Task: estimate the EAM (force field) result for L12 titanium trialuminide (Pm-3m) (+1.5% biaxial strain in the (001) plane).
Answer: strain-induced change in total energy 3.712 meV per atom and average in-plane stress (tensile positive) 2.288 GPa

As measured, Sc2Ge2O7 (C2/m) at ambient pressure has a refractive index of 1.847.
Task: estimate the HSE06 result for thortveitite-type scandium digermanate (at 12 GPa) (remark: doubtful: two programs disagree under PBEsol).
Answer: RI at 193 nm 2.098

Q: What does LAK give for ZrW2AlC2 (P6_3/mmc) (on the lattice of TiW2AlC2)?
A: The DOS within ~0.4 eV of E_F is 0.395 states/eV per atom.

Task: estimate the v2-sregTM result for YCo2B2 (Fddd) (on the lattice of YIr2B2).
Answer: DOS within ~0.2 eV of E_F 0.545 states/eV per atom

Q: What does LDA give for SnPt2SSe5 (P3m1) (remark: doubtful: the gap is so narrow that the bands may be crossed or inverted)?
A: The calculated energy gap is 0.11 eV.

Task: estimate the optPBE-vdW result for CoCu3 (Cmmm).
Answer: net magnetization 0.31 μB/atom

Task: estimate the SOGGA result for Mg2Ta2O7 (C2/m).
Answer: onset energy of strong light absorption (abs. coeff. 10/μm) 4.527 eV, reflectance (589 nm) 11.90 %, RI at 589 nm 2.053, Im(ñ) at 589 nm 0.000, RI at 193 nm 2.402 and Im(ñ) at 193 nm 0.721

Q: What does rMS-RPBEl give for Mg3Co4Ga (P4/mmm) (remark: doubtful: it relaxed to a cell whose proportions differ from the given one's by over 8%)?
A: The V/N is 13.8 Å^3/atom.

Task: estimate the r²SCAN result for Sr2LaTaO6 (R-3).
Answer: onset energy of strong light absorption (abs. coeff. 10/μm) 4.938 eV, reflectance (589 nm) 12.51 %, RI at 589 nm 2.094, Im(ñ) at 589 nm 0.000, RI at 193 nm 2.304 and Im(ñ) at 193 nm 1.151

Q: What does GLLB-SC give for CaMgF4 (Cmcm)?
A: The calculated lowest direct band-gap energy E_dir is 12.13 eV.

Task: estimate the r²SCAN result for Nb2Mg (I4/mmm).
Answer: Debye temperature from elastic wave velocities 319.3 K

Q: What does PBEsol give for ScZnAlSn (Pmmm)?
A: The bulk elastic modulus is 80 GPa.

Q: What does HSE06 give for CSi5 (C222) (+4.5% biaxial strain in the (010) plane, other dimensions held)?
A: The calculated energy gap is 0.63 eV.

Q: What does HSE06 give for Ti5Cr3C2N2 (C2) (remark: doubtful)?
A: The maximum site-projected spin moment is 2.786 μB.

Q: What does HSE06+D3(BJ) give for NbSn3SSe7 (P3m1)?
A: The V/N is 23.1 Å^3/atom.

Task: estimate the mBEEF result for Sr4BiBr5 (C2/m).
Answer: directional harmonic mean hole mass ⟨1/m_h*⟩⁻¹ 0.574 mₑ

Q: What does vdW-DF2 give for Cu4LiAl (C2/m) (-1% uniaxial strain along [001])?
A: The V/N is 13.5 Å^3/atom.

Task: estimate the r2SCAN+D3(BJ) result for Cu2HgSiS4 (I-42m).
Answer: directional harmonic mean hole mass ⟨1/m_h*⟩⁻¹ 0.528 mₑ

Task: estimate the PBEsol result for B2 AgLi (remark: without LO-TO splitting).
Answer: highest phonon wavenumber at q = 0 (without LO–TO splitting) 341 cm⁻¹

Q: What does AM05 give for Sr2Zn3Ga4Pb (P-4m2)?
A: The DOS within ~0.2 eV of E_F is 0.339 states/eV per atom.

Q: What does HSE06 give for RuPtAgAl (F-43m)?
A: The spin polarization ratio near the Fermi energy is -44.66 % and the maximum site-projected spin moment is 1.762 μB.

Q: What does MACE-MPA-0 (machine-learned potential) give for MoCr2Ge (Ama2)?
A: The ΔE_f is -0.06 eV/atom.

Q: What does LDA give for Sc6Bi2SbTe3 (C2/m) (-4.5% biaxial strain in the (001) plane, other dimensions held)?
A: The DOS within ~0.4 eV of E_F is 0.505 states/eV per atom.

Q: What does HSE06 give for ordered Ag2ZnSiSe0.5S0.5Te3 (P1)?
A: The calculated lowest direct band-gap energy E_dir is 0.839 eV.